Ag2 Al1 S4 Tl1 (I-4, no. 82)
functional: DFT (PBEsol)
theoretical bandgap: 0.44 eV

manganese antimony telluride (P-1, no. 2)
functional: PBEsol+DMFT
remark: not the ground state
largest persistent d-electron local moment in the paramagnet: 4.690 μ_B
maximum instantaneous local moment of a d shell: 4.726 μ_B

As3 H4 Mn1 N1 S6 (R3, no. 146), phosphorus incorporated on the nitrogen sublattice, 1 out of 4
functional: PET-OMat-S (machine-learned potential)
ΔE<sub>sub</sub>: 2.58 eV

Cl1 H2 La1 (R-3m, no. 166), sheet, 1L nanosheet
functional: HISS
CBM effective mass: 1.22 m_e

hcp Al (P63/mmc), (10-11) surface, 19.6 Å film
functional: DFT (PBEsol)
DOS within ~0.2 eV of E<sub>F</sub>: 0.405 states/eV per atom

SrAuSbTe3 (P21/m), (010) surface, 4.4 Å film
functional: hybrid DFT (HSE06)
conduction band minimum below the vacuum level: 3.94 eV

CaRu2Ga3 (Cmcm)
functional: DFT (PBEsol)
lowest ω<sub>opt</sub>(Γ) (< 0 if imaginary): 14.33 cm-1

MnFe2PdNi2 (P4mm), (110) surface, 3.7 Å film
functional: MACE-MPA-0 (machine-learned potential)
γ<sub>surf</sub>: 1.70 J m⁻²

Cu4 Ga1 Y5 (P4/mmm, no. 123), (110) slab, t<sub>film</sub> = 7.3 Å
functional: DFT (r2SCAN)
γ<sub>surf</sub>: 1.19 J m⁻²

Be1 Br4 Cu2 (I-42m, no. 121), (100) slab, t<sub>film</sub> = 8.4 Å
functional: DFT (r2SCAN)
conduction band minimum below the vacuum level: 2.99 eV

Ba4 Ge8 In2 Pb1 Pt4 Sn1 (I4mm, no. 107)
functional: BEEF-vdW
DOS within ~0.4 eV of E<sub>F</sub>: 0.376 states/eV per atom

Au1 Ca1 La1 Zn1 (F-43m, no. 216), silver incorporated on the gold sublattice, 1 out of 8
functional: mBEEF
remark: doubtful: it includes the strain energy of another functional's geometry
ΔE<sub>sub</sub>: 1.18 eV

Bi4 Ti1 (C2/c, no. 15), scandium incorporated on the titanium sublattice, 1 out of 6
functional: DFT (PBEsol)
lattice parameter a: 9.266 Å
cell parameter along the b axis: 13.37 Å
c: 5.845 Å
mean dopant-site bond length (CN = 10): 3.011 Å
volume change per atom: 0.811 %

Ir2 Ni3 (R-3m, no. 166), (10-11) slab, t<sub>film</sub> = 6.8 Å
functional: DFT-LDA
theoretical bandgap: 0.00 eV

S1 Se1 W1 (Pmma, no. 51), neutral vacant tungsten site (next to 4 S and 2 Se), 24-atom supercell, referenced to the pure elements
functional: rVV10
E<sub>f</sub>: 4.89 eV

Cd1 Cu2 S2 Se2 Si1 (Fmm2, no. 42), antimony incorporated on the selenium sublattice, 1 out of 8
functional: DFT (PBEsol)
ΔE<sub>sub</sub>: 1.82 eV

Au5 Hf3 (P4/mmm, no. 123), (110) slab, t<sub>film</sub> = 4.9 Å
functional: hybrid DFT (HSE06)
DOS within ~0.2 eV of E<sub>F</sub>: 0.420 states/eV per atom

Ba1 O3 Sr2 (Immm, no. 71)
functional: rigid-ion Morse (force field)
remark: without LO-TO splitting
top zone-centre optical mode: 410 cm-1

Ag8 Sc1 Zn4 (C2/m, no. 12), neutral zinc on the silver site (14-fold site), 26 atoms/cell
functional: BLYP
DOS within ~0.4 eV of E<sub>F</sub>: 0.454 states/eV per atom

Ag2 Ru1 V1 (P4/nmm, no. 129)
functional: DFT (PBEsol)
lowest ω<sub>opt</sub>(Γ) (< 0 if imaginary): 60.03 cm-1

Al2 Ga1 Sb3 (Cc, no. 9)
functional: PET-OMat-S (machine-learned potential)
formation energy from the elements: -0.14 eV per atom

BaSr5N3H3 (P31m)
functional: DFT (PBEsol)
CBM effective mass: 0.62 m_e

KAs2 (C2/m), (110) surface, 13.7 Å film
functional: hybrid DFT (HSE06)
valence band maximum below the vacuum level: 4.12 eV

L12 Ni3Ge (Pm-3m), Au substituting for Ni, 8.33% Au
functional: hybrid DFT (HSE06)
DOS within ~0.4 eV of E<sub>F</sub>: 0.244 states/eV per atom